DFT results

| compound | symmetry | system | theory | remark | result | experiment |
|---|---|---|---|---|---|---|
| ilmenite-type MgGeO3 (10-11) surface | R-3, #148 | O-terminated, with Ge beneath, from the bulk band edges | DFT-r2SCAN | - | ionization energy 8.85 eV | - |
| B2 CoSi (111) surface | - | terminated by half a plane of Co, with Si beneath | DFT-r2SCAN | - | atom-projected moment m of the Co atoms closest to the surface 0.10 μB | - |
| corundum Al2O3 | - | sulfur interstitial migration, q = +2 | DFT-r2SCAN | this method missed its lab check | 3D migration barrier 2.35 eV | - |
| BiNiSe (110) surface | P213, #198 | terminated by half a plane of Se, with Ni beneath | DFT-r2SCAN | - | E_surf 0.66 J/m2 | - |
| Y3BiO3 | C2/m, #12 | Vac(Bi), at the defect's most favorable μ limit | r2SCAN with HSE06 band edges | - | formation energy with the Fermi level at midgap 0.46 eV | - |
| CsSm(CO3)2 | C2/c, #15 | Vac(O), Wyck. 8f, x/a = 0.24, y/b = 0.47, z/c = 0.37 | r2SCAN with HSE06 band edges | further charges may be stable | number of unpaired spins in charge state +2 0.00; number of unpaired spins in charge state 0 0.00; number of unpaired spins in charge state -1 1 | - |
| YbCu4Cd (111) surface | F-43m, #216 | terminated by half a plane of Cd, with Cu beneath and, on the other side, terminated by half a plane of Cd, with 3 Cu beneath | DFT-r2SCAN | - | mean surface energy γ 1.38 J/m2; isotropic part of the mean tensile surface stress 0.8 N/m | - |
| Bi6WO12 | R-3 | C on O's site, site 18f at 0.04 0.17 0.88 | r2SCAN+rVV10 with HSE06 band edges | further charges may be stable | FWHM at 300 K of the luminescence from electron capture by a centre of charge -1 0.55 eV | - |
| CaMg3SiN4 | I41/a | C on N's site, site 16f at 0.05 0.43 0.7 | r2SCAN with HSE06 band edges | - | ε(+/0) − Ev 0.95 eV; Ec − ε(+/0) 2.76 eV; ε(0/−) − Ev 1.66 eV; Ec − ε(0/−) 2.04 eV | - |
| GaAs | - | Sn(Ga)-Be(Ga) complex | DFT-HSE06 | - | total spin moment for q = 0 0 μB | - |
| zinc-blende HgTe | - | - | r2SCAN+rVV10 | - | E_form -0.16 eV/atom | formation enthalpy -7.6 kcal/mol (298 K) |
| K4PdP2S8 | P-1, #2 | neutral Vac(Pd), Pd-rich limit | r2SCAN+rVV10 | - | change in net magnetisation 0.0 μB | - |
| β-Ga2O3 | - | cobalt interstitial migration, q = +3 | DFT-r2SCAN | r2SCAN's barrier changed by -0.31 eV from the smaller supercell to the larger, so it may not be converged in the cell's size; At the highest saddle the closed shell isn't the lowest electronic state; If the spin changes on the way, to 4 unpaired electrons, the barrier in r2SCAN in the smaller cell could be as low as 1.05 eV; In r2SCAN, in the smaller cell, this record's own spin lies at only 0.96 eV at the highest saddle of the path with 4 unpaired electrons; If the spin changes on the way, to 2 unpaired electrons, the barrier in r2SCAN could be as low as 0.83 eV; If the spin changes on the way, to 2 unpaired electrons, the barrier in HSE06 could be as low as 0.78 eV; In r2SCAN, in the smaller cell, this record's own spin lies at only 0.80 eV at the highest saddle of the path with 2 unpaired electrons | migration barrier height along [0 1 0] 1.86 eV; upper limit on E_mig for (1 0 0) in-plane diffusion 2.58 eV; upper bound on the 3D migration barrier 2.98 eV | - |
| HfSe3 (001) surface | P21/m, #11 | terminated by 2 Se, with Hf beneath, from the bulk band edges | r2SCAN+rVV10 | - | ionization energy 5.56 eV | - |
| Bi6SeO12 | R-3, #148 | excess electron self-trapped as a small polaron | DFT-r2SCAN | the carrier may be free | self-trapping energy EST 0.69 eV; energy level below the conduction band minimum 1.65 eV; strain energy of the distorted lattice 0.96 eV | - |
| hexagonal perovskite BaNiO3 | - | Co(Ni) | r2SCAN with HSE06 band edges | - | FWHM at 300 K of the luminescence from electron capture by a centre of charge +1 0.44 eV | - |